Calculated properties

In0.5625Al0.4375P/AlAs0.75P0.25 on GaAs(001) by HSE06 with spin–orbit coupling -> electron barrier from In0.5625Al0.4375P into AlAs0.75P0.25 -0.202 eV, hole barrier from In0.5625Al0.4375P into AlAs0.75P0.25 -0.060 eV, calculated band gap Eg of In0.5625Al0.4375P 2.203 eV, calculated band gap Eg of AlAs0.75P0.25 1.941 eV
AlAs0.5625Sb0.4375/In0.4375Al0.5625As heterostructure on a (001) InP substrate by HSE06 with spin–orbit coupling -> electron barrier from AlAs0.5625Sb0.4375 into In0.4375Al0.5625As -0.249 eV, hole barrier from AlAs0.5625Sb0.4375 into In0.4375Al0.5625As 0.224 eV, calculated band gap Eg of AlAs0.5625Sb0.4375 1.553 eV, calculated band gap Eg of In0.4375Al0.5625As 1.528 eV
InAs/In0.9375Al0.0625As0.625P0.375 heterostructure on a (001) GaSb substrate by HSE06 with spin–orbit coupling -> electron barrier from InAs into In0.9375Al0.0625As0.625P0.375 0.253 eV, hole barrier from InAs into In0.9375Al0.0625As0.625P0.375 0.089 eV, calculated band gap Eg of InAs 0.263 eV, calculated band gap Eg of In0.9375Al0.0625As0.625P0.375 0.605 eV
Al0.5Ga0.5N/Al0.3125Ga0.6875N heterostructure on a (0001) GaN substrate by HSE06 with spin–orbit coupling -> electron barrier from Al0.5Ga0.5N into Al0.3125Ga0.6875N -0.227 eV, calculated band gap Eg of Al0.5Ga0.5N 4.121 eV, calculated band gap Eg of Al0.3125Ga0.6875N 3.795 eV
Al0.75Ga0.25P/Al0.125Ga0.875P heterostructure on a (001) GaP substrate by HSE06 with spin–orbit coupling -> electron barrier from Al0.75Ga0.25P into Al0.125Ga0.875P 0.392 eV, hole barrier from Al0.75Ga0.25P into Al0.125Ga0.875P -0.367 eV, calculated band gap Eg of Al0.75Ga0.25P 2.206 eV, calculated band gap Eg of Al0.125Ga0.875P 2.230 eV
GaAs0.625P0.375/GaAs heterostructure on a (001) GaAs substrate by HSE06 with spin–orbit coupling -> electron barrier from GaAs0.625P0.375 into GaAs -0.199 eV, hole barrier from GaAs0.625P0.375 into GaAs -0.102 eV, calculated band gap Eg of GaAs0.625P0.375 1.605 eV, calculated band gap Eg of GaAs 1.304 eV
In0.9375Ga0.0625P/In0.5625Al0.4375As on InP(110) by HSE06 with spin–orbit coupling -> electron barrier from In0.9375Ga0.0625P into In0.5625Al0.4375As 0.174 eV, hole barrier from In0.9375Ga0.0625P into In0.5625Al0.4375As -0.225 eV, calculated band gap Eg of In0.9375Ga0.0625P 1.351 eV, calculated band gap Eg of In0.5625Al0.4375As 1.299 eV
β-Al0.25Ga1.75O3/β-AlGaO3 on β-Ga2O3(010) by a dielectric-dependent hybrid with spin–orbit coupling -> electron barrier from β-Al0.25Ga1.75O3 into β-AlGaO3 0.825 eV, calculated band gap Eg of β-Al0.25Ga1.75O3 5.240 eV, calculated band gap Eg of β-AlGaO3 6.116 eV
NaTaO3/K0.5Ag0.5NbO3 heterostructure on a (001) K0.5Ag0.5NbO3 substrate by a dielectric-dependent hybrid with spin–orbit coupling (remark: this method failed a lab check: barrier for electrons) -> electron barrier from NaTaO3 into K0.5Ag0.5NbO3 -0.942 eV
ZnSe/Zn0.3125Cd0.25Mg0.4375S heterostructure on a (110) GaAs substrate by HSE06 with spin–orbit coupling -> electron barrier from ZnSe into Zn0.3125Cd0.25Mg0.4375S 0.004 eV, hole barrier from ZnSe into Zn0.3125Cd0.25Mg0.4375S 0.988 eV, calculated band gap Eg of ZnSe 2.318 eV, calculated band gap Eg of Zn0.3125Cd0.25Mg0.4375S 3.310 eV
SrSnO3/SrZr0.5Sn0.5O3 heterostructure on a (001) SrSnO3 substrate by a dielectric-dependent hybrid with spin–orbit coupling (remark: this method failed a lab check: barrier for electrons) -> electron barrier from SrSnO3 into SrZr0.5Sn0.5O3 2.484 eV
LaScO3/PbZr0.5Sn0.5O3 heterostructure on a (001) BaSnO3 substrate by a dielectric-dependent hybrid with spin–orbit coupling (remark: this method failed a lab check: barrier for electrons) -> electron barrier from LaScO3 into PbZr0.5Sn0.5O3 -2.071 eV
Si0.96875Sn0.03125/Si0.15625Ge0.84375 heterostructure on a (001) Ge substrate by HSE06 with spin–orbit coupling -> electron barrier from Si0.96875Sn0.03125 into Si0.15625Ge0.84375 0.725 eV, hole barrier from Si0.96875Sn0.03125 into Si0.15625Ge0.84375 -0.381 eV, calculated band gap Eg of Si0.96875Sn0.03125 0.500 eV, calculated band gap Eg of Si0.15625Ge0.84375 0.844 eV
Si0.40625Ge0.59375/Si heterostructure on a (001) Si0.75Ge0.25 substrate by HSE06 with spin–orbit coupling -> electron barrier from Si0.40625Ge0.59375 into Si -0.367 eV, hole barrier from Si0.40625Ge0.59375 into Si 0.495 eV, calculated band gap Eg of Si0.40625Ge0.59375 0.834 eV, calculated band gap Eg of Si 0.961 eV
Hg0.4375Zn0.5625Te/MgTe heterostructure on a (110) CdTe substrate by HSE06 with spin–orbit coupling -> electron barrier from Hg0.4375Zn0.5625Te into MgTe 1.451 eV, hole barrier from Hg0.4375Zn0.5625Te into MgTe 0.954 eV, calculated band gap Eg of Hg0.4375Zn0.5625Te 0.485 eV, calculated band gap Eg of MgTe 2.891 eV
In0.75Ga0.25As0.8125Sb0.1875/In0.625Al0.375As heterostructure on a (001) InP substrate by HSE06 with spin–orbit coupling -> electron barrier from In0.75Ga0.25As0.8125Sb0.1875 into In0.625Al0.375As 0.407 eV, hole barrier from In0.75Ga0.25As0.8125Sb0.1875 into In0.625Al0.375As 0.516 eV, calculated band gap Eg of In0.75Ga0.25As0.8125Sb0.1875 0.226 eV, calculated band gap Eg of In0.625Al0.375As 1.149 eV
CaHf0.25Sn0.75O3/SrSnO3 heterostructure on a (001) CaHf0.25Sn0.75O3 substrate by a dielectric-dependent hybrid with spin–orbit coupling (remark: this method failed a lab check: barrier for electrons) -> electron barrier from CaHf0.25Sn0.75O3 into SrSnO3 -1.226 eV
InAs/InAs0.4375P0.5625 heterostructure on a (001) InP substrate by HSE06 with spin–orbit coupling -> electron barrier from InAs into InAs0.4375P0.5625 0.273 eV, hole barrier from InAs into InAs0.4375P0.5625 0.305 eV, calculated band gap Eg of InAs 0.319 eV, calculated band gap Eg of InAs0.4375P0.5625 0.896 eV
Zn0.0625Mg0.9375S0.0625Se0.9375/InP on InP(110) by HSE06 with spin–orbit coupling (remark: this method failed a lab check: barrier for electrons) -> electron barrier from Zn0.0625Mg0.9375S0.0625Se0.9375 into InP -0.716 eV
BaSnO3/SrHfO3 heterostructure on a (001) BaSnO3 substrate by a dielectric-dependent hybrid with spin–orbit coupling (remark: this method failed a lab check: barrier for electrons) -> electron barrier from BaSnO3 into SrHfO3 3.383 eV
Si0.40625Ge0.59375/Ge heterostructure on a (001) Si0.1875Ge0.8125 substrate by HSE06 with spin–orbit coupling -> electron barrier from Si0.40625Ge0.59375 into Ge 0.211 eV, hole barrier from Si0.40625Ge0.59375 into Ge -0.329 eV, calculated band gap Eg of Si0.40625Ge0.59375 0.827 eV, calculated band gap Eg of Ge 0.710 eV
Sr0.5Pb0.5SnO3/LaInO3 on NdScO3(001) by a dielectric-dependent hybrid with spin–orbit coupling (remark: this method failed a lab check: barrier for electrons) -> electron barrier from Sr0.5Pb0.5SnO3 into LaInO3 1.266 eV
In0.625Al0.375P/In0.4375Al0.5625As heterostructure on a (001) In0.625Al0.375P substrate by HSE06 with spin–orbit coupling -> electron barrier from In0.625Al0.375P into In0.4375Al0.5625As -0.139 eV, hole barrier from In0.625Al0.375P into In0.4375Al0.5625As -0.458 eV, calculated band gap Eg of In0.625Al0.375P 2.241 eV, calculated band gap Eg of In0.4375Al0.5625As 1.644 eV
Al0.375Ga0.625As/Al0.9375Ga0.0625As heterostructure on a (001) Al0.375Ga0.625As substrate by HSE06 with spin–orbit coupling -> electron barrier from Al0.375Ga0.625As into Al0.9375Ga0.0625As -0.158 eV, hole barrier from Al0.375Ga0.625As into Al0.9375Ga0.0625As 0.327 eV, calculated band gap Eg of Al0.375Ga0.625As 1.807 eV, calculated band gap Eg of Al0.9375Ga0.0625As 1.976 eV